Calculated properties

r2SCAN run on gamma-Y2Si2O7 finished: degree of cancellation of the positive thermal expansivity contribution by negative-γ phonon modes at T = 300 K (r2SCAN meta-GGA) = 52 %, direction-averaged CLTE at 300 K (full QHA with r2SCAN) = 1.6 ×10⁻⁶ K⁻¹ [measured: linear thermal expansion coefficient 4 10⁻⁶/K (γ, approximate)]
r2SCAN run on Al7BN8 (Cm) finished: degree of cancellation of the positive thermal expansivity contribution by negative-γ phonon modes at T = 300 K (r2SCAN meta-GGA) = 2 %, direction-averaged CLTE at 300 K (full QHA with r2SCAN) = 3.6 ×10⁻⁶ K⁻¹
r2SCAN run on Mg3IrO6 (R-3) finished: degree of cancellation of the positive thermal expansivity contribution by negative-γ phonon modes at T = 300 K (r2SCAN meta-GGA) = 0.00 %, direction-averaged CLTE at 300 K (full QHA with r2SCAN) = 9.6 ×10⁻⁶ K⁻¹
r2SCAN run on Al2Be3Si6O18 (P6/mcc) finished: degree of cancellation of the positive thermal expansivity contribution by negative-γ phonon modes at T = 300 K (r2SCAN meta-GGA) = 84 %, direction-averaged CLTE at 300 K (full QHA with r2SCAN) = 0.3 ×10⁻⁶ K⁻¹ [measured: linear thermal expansion coefficient 3 10⁻⁶/K (beryl)]